Calculated properties

At the harmonic transition-state theory on RPBE//rev-vdW-DF2 level, the reaction cyclo[CH(Si)CHCHCHCH]* → (Cp)* + Si* on Ni/Si-terminated NiSi(010) (axes b < a < c) shows a log10 of the forward rate constant in s⁻¹ at 200 °C of 9.8, a log10 of the forward rate constant in s⁻¹ at 300 °C of 10.5, a log10 of the forward rate constant in s⁻¹ at 400 °C of 11.0 and a log10(k$_{rev}$/s⁻¹) at 300 °C, per site at unit coverages of 6.7. According to DFT (r2SCAN), an O atom (bonded to 2 Ga and 1 Zn; 3.81 Å from the defect) at interstitial H (charge -1; as a hydroxyl; nearest metals Zn at 2.6 Å, Zn at 2.7 Å, Ga at 2.7 Å, In at 2.8 Å and Ga at 2.9 Å) in amorphous In-Ga-Zn oxide (In:Ga:Zn = 1:3:2) (remark: such values missed their lab check; a learned potential made the glass; metals trap two of the electrons, and in HSE06 such forms are almost never as stable as charge +1; the sign means little, as η is near 1) has an oxygen-17 quadrupolar coupling C_Q of 5.28 MHz and an electric-field-gradient (EFG) asymmetry η of 0.97. At the DFT-LDA level, a parallel bilayer of MgCl$_2$ along the sliding pathway from AbC/AbC to AbC/BcA stacking (sites lettered from the bottom, anions in capitals) (remark: not checked against measurements; the LDA lacks long-range dispersion) shows an E$_b$ (AbC AbC) of 6.59 meV/Å^2. According to DFT (PBEsol), an isolated Ni atom adsorbed at the B-type ledge of Hf(0001) (triangular microfacet geometry) has a distance to the closest Hf atom at the foot of the step of 2.38 Å and a Hirshfeld local magnetic moment magnitude at the bottom of the step of 0.00 μ_B. According to rev-vdW-DF2, O2 adsorbed on Ir(211) precovered with 1.6 (EtCp) per nm² (1.82 nm² cell) (remark: this method missed its lab check on clean surfaces; an adsorbed state may be short-lived; only a state on top of the layer, and a chemisorbed one may have been missed; it may split as it lands) has an adsorption energy (negative values indicate binding) of -0.21 eV. At the DFT (r2SCAN) level, an O atom (bonded to 2 Ga and 1 Zn; 2.72 Å from the defect) at interstitial H (charge -1; as H on metal; nearest metals Zn at 1.6 Å, Ga at 1.7 Å, Ga at 3.2 Å, Ga at 3.5 Å and Zn at 3.6 Å) in amorphous InGaZnO_x (In/Ga/Zn molar ratio 2/3/1) (remark: such values missed their lab check; a learned potential made the glass; usually not the lowest form at this charge) shows an oxygen-17 quadrupolar coupling C_Q of 4.25 MHz and an electric-field-gradient (EFG) asymmetry η of 0.37. At the hybrid DFT (HSE06) level, nitrogen on the oxygen site near the interface of SiO$_2$ on polar-face GaN (6.0 Å into the amorphous SiO2 from interface 2, the N face, (000-1), of GaN against SiO2, at a site bonded to 2 Si) (remark: one site in one model; this method missed its lab check) shows an isotropic O-17 hyperfine coupling constant of the atom with the largest spin density, charge state +2 of -48.5 MHz. According to ωB97M-V/SMD//B3LYP-D4, the aqueous-phase oxidation of GeH(SiH$_3$)$_2$-SiH$_3$ (a cluster representing SiGe) at the Ge-Si bond by the ClO⁻ ion (3 further explicit waters, etchant at 1 mol/L, multistep oxidation) (remark: this method missed its lab check; only the oxidant's O transfer was searched, and its Cl transfer may be much faster; ωB97M-V's barriers for Ge and SiGe are far above those from measured etch rates) has a gas-phase electronic contribution to the activation free energy at 25 °C of -71.9 kJ mol⁻¹, an implicit solvation term in ΔG‡ (25 °C) of 54.6 kJ mol⁻¹, a ΔZPE term of the free-energy barrier ΔG‡ at 25 °C of 10.3 kJ mol⁻¹, a thermal enthalpy component of the free energy barrier at 25 °C of -2.1 kJ mol⁻¹ and an activation entropy term −TΔS‡ at 25 °C of 60.6 kJ mol⁻¹. At the hybrid DFT (HSE06) level, a Si dangling bond (backed by three C) near the interface of SiO2 on 4H-SiC(11-20) (0.8 Å into the 4H-SiC from interface 1, total charge 0, reaction: Si-H + HF → Si-F + H2) (remark: one path at one site in one model; an end point may not be fully relaxed; not checked against measurements) shows a forward barrier height of 2.06 eV, a reverse activation energy of 1.46 eV and an energy change of the reaction (products minus reactants) of 0.61 eV. According to LC-ωPBE-D3(BJ)/SMD//B3LYP-D4 with no outer waters, the aqueous conversion of [Mn(C2H3O2)2(H2O)3] (distorted octahedral, sextet, ligand bound by 3 carboxyl O) to [Mn(C2H3O2)2(H2O)2] (octahedral, sextet, ligand bound by 4 carboxyl O) (balanced by liquid water; ligand, in any protonation state: acetate) (remark: not checked against measurements) has a standard-state Gibbs free energy change (25 °C) of -1.9 kJ mol⁻¹. According to r²SCAN molecular dynamics, one impact of a neutral 25 eV Ar atom on α-cristobalite SiO$_2$(101) slab with 4.9 Si–H units per nm² (incident along the normal, aimed at a point 0.1 Å from the highest Si atom, on a line that passes 0.68 Å from H 1.3 Å above the top and 0.10 Å from Si at the top, slab at 0 K, depths below the host's highest atom, negative above it) (remark: the total energy wasn't well conserved; one trajectory, not a mean) has a potential energy change ΔV at 1.2 fs along the trajectory of 0.00 eV, a potential energy change ΔV at 7.1 fs along the trajectory of 0.15 eV, a potential energy change ΔV at 13 fs along the trajectory of 1.09 eV, a potential energy change ΔV at 19.7 fs along the trajectory of 3.04 eV, a potential energy change ΔV at 26.2 fs along the trajectory of 8.12 eV and a potential energy change ΔV at 31.6 fs along the trajectory of 13.55 eV. At the PBEsol on r²SCAN geometries level, Ta-site Ni in amorphous Ni$_{50}$Ta$_{50}$ (mean over sites) (remark: not checked against measurements; a learned potential made the glass; only 2 sites gave a value; sites were chosen for an easy hop of the host's atom) shows a dopant–vacancy pair binding energy, adjacent Ta vacancy, positive if attractive of -0.54 eV and a migration energy for exchange with a neighbouring Ta vacancy of 0.54 eV. At the rev-vdW-DF2 level, adsorbed Al(C$_2$H$_5$)$_2$Cl on Al-terminated Ni$_2$Al$_3$(10$\bar{1}$1) (remark: this method missed its lab check on binding energies) shows an adsorption Gibbs free energy ΔG$_{ads}$(T, p) at T = 200 °C and p = 10 Pa, harmonic approximation of -0.54 eV, an adsorption Gibbs free energy ΔG$_{ads}$(T, p) at T = 300 °C and p = 10 Pa, harmonic approximation of -0.27 eV and an adsorption Gibbs free energy ΔG$_{ads}$(T, p) at T = 400 °C and p = 10 Pa, harmonic approximation of -0.01 eV. At the hybrid DFT (HSE06) level, C_O + H near the interface of amorphous HfO$_2$ on amorphous InGa$_3$Zn$_2$O$_8$ (1.9 Å into the amorphous InGa3Zn2O8 from interface 1) (remark: one site in one model; includes a wider rearrangement of the stack; an unsure charge correction; the passivant doesn't stay bonded at the defect; not checked against measurements) shows an E$_{bind}$ (> 0 if bound) relative to interstitial H 4.9 Å into amorphous InGa$_3$Zn$_2$O$_8$, E$_F$ at VBM (a-InGa$_3$Zn$_2$O$_8$) of -0.39 eV and a binding energy (positive if bound) relative to interstitial H 4.9 Å into the amorphous InGa$_3$Zn$_2$O$_8$, Fermi level at mid-gap of amorphous InGa$_3$Zn$_2$O$_8$ of -0.39 eV. At the RPBE + harmonic transition-state theory on rescaled r²SCAN geometries and vibrations level, F migration by the interstitial mechanism in V (Im-3m) (under 1 bar each of HF and H2, as if the solution stayed dilute and no compound formed) (remark: not checked against measurements; run without spin, though r2SCAN would give the crystal moments) shows a log10 permeability in atoms/(m·s) at 100 °C of -4.1, a log10 permeability in atoms/(m·s) at 400 °C of 5.6 and a log10 permeability in atoms/(m·s) at 800 °C of 10.1. According to r²SCAN on HSE06 geometries, a Ca-on-Hf substitution adjacent to Cu in an interstitial position in monoclinic hafnium dioxide (P2$_1$/c, #14) (charge 0, spin 1/2, about C1 symmetry, nucleus: O with 1 Cu at 1.90 Å, 2 Hf at 2.06 to 2.14 Å and 1 Ca at 2.33 Å, 1.9 Å from the atom with the most spin) (remark: in a test radical the isotropic part was over 25% off the all-electron value) has a ¹⁷O Fermi contact term of -46.7 MHz and a ¹⁷O anisotropic HFCC A$_{aniso}$ (A∥ = A$_{iso}$ + 2A_aniso) of -16.8 MHz. At the ωB97M-V/SMD//B3LYP-D4 level, the process H$_2$O$_2$ + Ga(NH$_2$)$_2$(NH$_3$)(NHGa(NH$_2$)$_2$(NH$_3$)) → Ga(NH$_2$)$_2$(NH$_3$)(OOH) + Ga(NH$_2$)$_3$(NH$_3$) in the aqueous phase (undissociated molecules at 1 mol/L in pure water, no explicit solvent) (remark: checked against only a few measurements) shows a change in Gibbs energy on reaction at 25 °C of -18.2 kJ mol⁻¹ and an E$_{el}$(products) − E$_{el}$(reactants) of -10.2 kJ mol⁻¹. At the r²SCAN ΔSCF on r²SCAN+rVV10 geometries level, an N atom (bonded to 2 C and Zr, and to W of the surface; one of 2 alike) of intact adsorbed ZrCp(NMe2)3 on pristine W(110) (coverage 0.88 per nm²) (remark: not checked against measurements; partly dissociated, with a bond stretched by over 18%) shows a core-level N 1s binding-energy shift (relative to N bonded to 2 C and Zr in gaseous ZrCp(NMe2)3, a mean over 3 such atoms, after adding the adsorbate-free surface's work function) of 0.81 eV, an initial-state part of the N 1s shift (relative to N bonded to 2 C and Zr in gaseous ZrCp(NMe2)3, a mean over 3 such atoms, after adding the adsorbate-free surface's work function) of 2.86 eV and a final-state (screening) part of the N 1s shift (relative to N bonded to 2 C and Zr in gaseous ZrCp(NMe2)3, a mean over 3 such atoms, after adding the adsorbate-free surface's work function) of -2.05 eV. According to HSE06-D3(BJ)//r²SCAN+rVV10, the etch step (*N)2(*NH)Si(NH2) + HF(g) + MeOH(g) → (*N)2(*NH)SiF + CH3OH(g) + NH3(g) (HF replacing NH2, with MeOH as the proton's relay) on beta-Si$_3$N$_4$ (0001) surface bearing 6.0 NH$_2$ and 6.0 NH per nm² (1.50 nm² cell) (remark: r2SCAN+rVV10 missed its lab check on barriers) has an energy of the transition state relative to the isolated reactants of -0.11 eV and an activation energy of the reverse reaction, measured from the adsorbed products of 1.55 eV. At the hybrid DFT (HSE06) level, a Cl-on-O substitution adjacent to a Mg-on-Zr substitution in monoclinic zirconium oxide (P2$_1$/c, #14) (in its lowest form at each charge) (remark: the supercell may bias an open shell's anisotropy; unreliable, as a carrier is only weakly bound; not checked against measurements) shows a (-1/-2) charge transition level above the VBM at -1.5% hydrostatic volume change of 5.248 eV, a (-1/-2) charge transition level above the VBM at +1.5% hydrostatic volume change of 5.188 eV, a Fermi level above E$_V$ at which the stable charge state changes between -1 and -2, with +2% biaxial strain in the (001) plane of 5.103 eV, a CTL (-1/-2) referenced to the valence band edge at -1% strain, uniaxial loading along [100] of 5.254 eV and a CTL (-1/-2) referenced to the valence band edge at +1% strain, uniaxial loading along [100] of 5.163 eV. According to DFT (r2SCAN), an Ir-on-Ti substitution in rutile titanium(IV) oxide (net spin 2 μB at charge +1 and 1 μB at charge 0) (remark: depends on the cell's size; such values missed their lab check) has an emission linewidth at 0 K for electron capture by the +1 charge state of 0.44 eV. According to DFT (r2SCAN), a Zn-on-In substitution adjacent to the In vacancy in bixbyite indium sesquioxide (on the In site with 6 O neighbours at a mean 2.18 Å and the In site with 6 O neighbours at a mean 2.19 Å, net spin 2 μB at charge 0 and 1 μB at charge -1) (remark: one vibration describes it poorly; from an extrapolated curve; such values missed their lab check) has a S$_{HR}$ in charge state -1, from the geometry of charge state 0 of 49. At the LAK on r²SCAN geometries level, an O atom (bonded to 2 Ga; 3.61 Å from the defect) at interstitial H (charge -1; as H on metal; nearest metals Zn at 1.6 Å, Ga at 1.8 Å, Ga at 2.9 Å, Zn at 3.1 Å and Zn at 3.2 Å) in amorphous Ga-Zn mixed oxide with a molar Ga-to-Zn ratio of 2:1 (remark: such values missed their lab check; a learned potential made the glass; usually not the lowest form at this charge) shows an oxygen-17 quadrupolar coupling C_Q of -6.38 MHz. At the PBEsol on HSE06 geometries level, a Ga-on-Si substitution adjacent to a Mg-on-Si substitution in 4H-carborundum (P6$_3$mc, #186) (4H polytype, charge -1, spin 1, on the hexagonal site of Si and the quasi-cubic site of Si, about C1 symmetry, nucleus: C with 3 Si at 1.85 to 1.87 Å and 1 Mg at 2.16 Å, 3.53 Å from the atom with the most spin) (remark: the ground state is unsure) shows an isotropic HFCC for ¹³C of 11.4 MHz, a dipolar ¹³C hyperfine coupling constant T (A∥ = a$_{iso}$ + 2T) of 15.9 MHz and a spin density integrated over the atom's Voronoi cell of 0.344 electrons. According to RPBE on rescaled rev-vdW-DF2 geometries, Sc in place of one Rh atom in the top plane of the Rh(111) surface (remark: the same calculation in rev-vdW-DF2 missed its lab check on pure metals) has an E$_{sub}$ (Sc replacing Rh, solid Sc and Rh as references) of -2.34 eV and a seg. energy (ref. like site at depth 4.3 Å, negative favors this site) of -0.47 eV. According to r²SCAN on r²SCAN+rVV10 geometries, an O atom (in CHO2; bonded to C, and to Y of the surface) of reacted HCOOH (split into CHO2 (on Y) and H (on O)) on bare (111) slab of bixbyite-phase Y$_2$O$_3$ (coverage 0.52 per nm²) (remark: other products may be lower) has a Bader effective charge of oxygen in the ground state of -1.26 e. At the HSE06 on r²SCAN+rVV10 geometries level, barium-doped o-HfO$_2$ (Pbcn), dopant content 6.25% of cation sites, compensating oxygen-vacancy content 3.12% of oxygen sites (clamped to the polar phase's (111) plane at +2% biaxial strain, in its own lowest orientation, one quasi-random Hf30Ba2O62 cell) (remark: not checked against measurements) shows a calculated electronic band gap (counting any defect levels) of 5.90 eV. At the DFT (r2SCAN) level, an O atom (neighbours In at 2.06 Å (which has 5 O), In at 2.09 Å (4 O), In at 2.10 Å (5 O); 2.63 Å from the defect) at interstitial H (charge -1; as H on metal; nearest metals Zn at 1.8 Å, In at 2.0 Å, In at 3.3 Å, In at 3.3 Å and In at 3.4 Å) in amorphous In-Zn mixed oxide with a molar In-to-Zn ratio of 5:1 (remark: such values missed their lab check; a learned potential made the glass; usually not the lowest form at this charge) shows an oxygen-17 quadrupolar coupling C_Q of 4.53 MHz and an electric-field-gradient (EFG) asymmetry η of 0.15. According to DFT (r2SCAN), a Pd-on-Zr substitution in zircon-type ZrSiO$_4$ (remark: this charge state isn't settled) has a shortest Pd–O bond length, q = +2 of 1.93 Å, a magnitude of the Pd displacement from its lattice site for defect charge +2 of 0.45 Å, a shortest Pd–O bond length, q = +1 of 1.97 Å and a magnitude of the Pd displacement from its lattice site for defect charge +1 of 0.44 Å. According to PBE0-D3(BJ)//ωB97X-D3(BJ), the gas-phase ion-pair formation e⁻ + GeCl3(NMe2) → GeCl3⁻ + NMe2⁺ (rearranged) + e⁻ (remark: not checked against measurements) has a thermodynamic threshold (T = 0 K) of 5.06 eV. At the LAK on r²SCAN geometries level, a Ga atom (bonded to 4 O; 3.83 Å from the defect) at an O vacancy holding one H (charge +1; as H on metal; the missing O was bonded to 2 In and 1 Ga; nearest metals Ga at 1.7 Å, In at 2.2 Å, In at 2.3 Å, Ga at 3.0 Å and Zn at 3.1 Å) in low-density amorphous InGaZnO$_4$ (4.75 g/cm³) (remark: such values missed their lab check; a learned potential made the glass) shows a ⁷¹Ga NMR quadrupolar coupling parameter C_Q of 13.5 MHz. At the r²SCAN on HSE06 geometries level, a Hf-on-Al substitution adjacent to the O vacancy in α-aluminium oxide (charge -2, spin 1/2, about C1 symmetry, nucleus: O with 4 Al at 1.86 to 2.03 Å, 3.39 Å from the atom with the most spin) shows a nuclear quadrupole coupling constant of ¹⁷O of 1.87 MHz and a spin density integrated over the atom's Voronoi cell of 0.040 electrons.